DFT results

SnGe5N8 (R-3m), (11-20) biaxial strain, ε = -1.6% by PBE+D3(BJ) (remark: doubtful) => hole effective mass (harmonic mean over directions) 1.000 m₀
ZnSiO3 (Ibam), started as C2/c by DFT (LDA) => heat of formation -2.44 eV/atom; vs lab value: ZnSiO3 (phase not stated): formation enthalpy = -294.6 kcal/mol, or -2.555 eV/atom (298 K)
L12 PtFe3 (Pm-3m), (001) biaxial strain, ε = -1.2% by DFT (PBEsol) => net magnetic moment μ 2.04 μ_B/atom; vs lab value: unstrained PtFe3 (Cu3Au type, Pm-3m): saturation moment per atom = 2.24 μB (0 K, ordered state)
PtSnS3Se (P3m1) by vdW-DF-C09 (remark: without LO-TO splitting) => ω_max(Γ) 328 cm^-1